CoIr₃Sb₄P₄ (P1, triclinic) by r2SCAN (remark: doubtful) -> hole mass (harmonic mean over directions) 0.427 m_e
NdCuAl₃ (I4mm, tetragonal) by HSE06 -> net magnetic moment 0.62 μB/atom
CrRu₂(010) (Pnma, orthorhombic), 8.0-Å-thick slab by MACE-MPA-0 (machine-learned potential) (remark: doubtful) -> surface energy 2.51 J/m2
Cs₂NaAsBr₆ (Fm3̄m, cubic), neutral Br-site vacancy (V_Br), 30-atom host supercell, chemical potentials taken from the elemental phases by r2SCAN -> formation energy 2.27 eV
YSc₄Ir₅ (P4/mmm, tetragonal), Hf atom occupying a Sc lattice site (Hf_Sc) (8-fold site), on 1 of 16 sublattice sites by HSE06 (remark: doubtful: it includes the strain energy of another functional's geometry) -> substitution energy 0.09 eV
Ba3Ni2O6 (I4/mmm), (101) surface, 11.4 Å film by BEEF-vdW -> net magnetic moment 0.29 μB/atom
O1-NiO₂ by r2SCAN50 -> calculated widest gap near the Fermi level 5.781 eV, calculated gap between filled and empty levels 5.781 eV
thoreaulite (Ta₂SnO₆) by r2SCAN+D3(BJ) -> formation energy -2.76 eV/atom
chalcopyrite ZnSnP₂ (I4̄2d, tetragonal), Ti atom occupying a Sn lattice site (Ti_Sn), on 1 of 10 sublattice sites by GAM -> calculated widest gap near the Fermi level 1.020 eV, calculated gap between filled and empty levels 1.020 eV; vs expt.: undoped ZnSnP2 (I-42d): band gap 1.45 eV (298 K)
Mg2Zn3S4Te (R3m), (11-20) surface, 5.9 Å film by HSE12+SOC -> calculated band gap 3.37 eV
Sr₄BiBr₅ (C2/m, monoclinic) by PET-OMat-S (machine-learned potential) -> formation energy -1.93 eV/atom
LaPdGa₂Al₄ (P4/mmm, tetragonal), neutral Ga-site vacancy (V_Ga), 32-site supercell by HSE06 -> density of states within about 0.4 eV of the Fermi level 0.218 states/eV per atom
Mn₂Fe₂Co (Fmmm, orthorhombic) by MEAM (force field) -> shear modulus (Hill average) 54.44 GPa, Young's modulus (Hill average) 147.3 GPa, Poisson's ratio (Hill average) 0.352, longitudinal speed of sound in a polycrystal 5.483 km/s, transverse speed of sound in a polycrystal 2.617 km/s, elastic Debye temperature 385.8 K
YPdSn (P31m, trigonal), Ni atom occupying a Pd lattice site (Ni_Pd) (next to 6 Sn and 3 Y), on 1 of 9 sublattice sites by PET-OMat-S (machine-learned potential) -> substitution energy 0.63 eV
Y4PdZn2Al (R-3m), (10-10) surface, 4.3 Å film by HSE06 (remark: doubtful: it includes the strain energy of another functional's geometry) -> surface energy 1.24 J/m2
K₂HOCl(100) (P2₁/m, monoclinic), 12.1-Å-thick slab by HISS -> electron affinity 0.61 eV
BeZn₂Te₃, (100)-oriented film, slab thickness ca. 8 Å, Miller indices {110} in the underlying cubic lattice, Se substitution at the outermost Te positions by HISS -> calculated band gap 3.03 eV
Ti₄IrRh(101) (P4/mmm, tetragonal), 8.7-Å-thick slab by LDA -> work function 3.56 eV
In4Ga3P7 (Cm), neutral Ga vacancy (site 2 of 3), 42-atom cell, from the pure elements by r2SCAN+D3(BJ) (remark: doubtful: it includes the strain energy of another functional's geometry) -> formation energy 4.89 eV
PtNiAl₂ (I4̄m2, tetragonal), Fe atom occupying a Pt lattice site (Fe_Pt), on 1 of 9 sublattice sites by r2SCAN+rVV10 -> substitution energy 1.91 eV
ordered Zr₀.₆Ti₀.₄N(010) (Immm, orthorhombic), 8.9-Å-thick slab by PBEsol -> work function 2.41 eV
Pd₃NiCu₂ (P4/mmm, tetragonal) by PBEsol -> net magnetic moment 0.22 μB/atom
Ge3SiC (Cm) by PBEsol -> volume 17.3 Å³/atom
BeAg₂SnS₄ (I4̄2m, tetragonal) by r2SCAN -> hole mass (harmonic mean over directions) 0.388 m_e